formula	space group	system	method	remark	result
Ti3SiO8	Pm	neutral O vacancy (site 5 of 8), 24-atom cell, from the pure elements	HSE06 hybrid DFT	doubtful: it includes the strain energy of another functional's geometry	formation energy 5.40 eV
KLiO₄Se	Imm2	-	r²SCAN+D3(BJ)-ATM	doubtful	hole mass (harmonic mean over directions) 2.282 m_e
AtHfN	Pmmn	-	PET-MAD-S 1.6+D3(BJ) (machine-learned potential)	without LO-TO splitting	highest zone-center phonon 672 cm-1
F₈Ga₂Ti	C2/m	gallium-site lead, site fraction 1/6	DSH	-	calculated gap between filled and empty levels 3.002 eV; net spin moment of the cell 1 μB; largest spin moment on one atom 0.761 μB
Ge₄VW(110)	P4/mmm	slab thickness = 9.3 Å	PET-OMat-S (machine-learned potential)	-	surface energy 1.44 J/m2
As₆Ga₇P	Cm	neutral gallium vacancy (site 6 of 7), 42 atoms per supercell	DFT (PBEsol)	doubtful: the moment doesn't fit the electron count, so bands are partly filled on this k-mesh	calculated widest gap near the Fermi level 0.459 eV; calculated gap between filled and empty levels 0.000 eV
arsenious oxide (As₂O₃)	P2₁	sheet, 1 monolayer	DFT-LDA	-	ionization potential 6.28 eV
Ir₅MoTi₄(101)	P4/mmm	slab thickness = 8.5 Å	N12	-	density of states within about 0.2 eV of the Fermi level 0.986 states/eV per atom
Pb7S3Se4	C2/m	Cl substituting for S (site 1 of 2), 1 in 9	DFT (PBEsol)	-	substitution energy -0.25 eV
Sc3RhAl3Si2	P-62m	(10-10) surface, 17.1 Å film	HSE06 hybrid DFT	doubtful: it includes the strain energy of another functional's geometry	surface energy 1.56 J/m2
CaC4O4	I41/amd	(110) surface, 9.7 Å film	HSE06 hybrid DFT	-	calculated band gap 5.00 eV
Au₄Rh(110)	I4/m	slab thickness = 13.5 Å	r2SCAN meta-GGA	-	density of states within about 0.2 eV of the Fermi level 0.798 states/eV per atom
YOs2Si2	I4/mmm	-	DFT-LDA	doubtful: it includes the strain energy of another functional's geometry	formation energy -0.74 eV/atom
B1 indium monoarsenide	-	indium-site tin, site fraction 1/16	DFT (PBEsol)	-	density of states within about 0.4 eV of the Fermi level 0.536 states/eV per atom
NTa₃Zn₂	P4₁32	-	GAM	-	calculated band gap 0.00 eV
Co₃Si	I4/mcm	silicon-site germanium, site fraction 1/8	PBEsol+DMFT	-	largest lasting moment of a d shell in the paramagnet 0.361 μB; largest instantaneous moment of a d shell 1.458 μB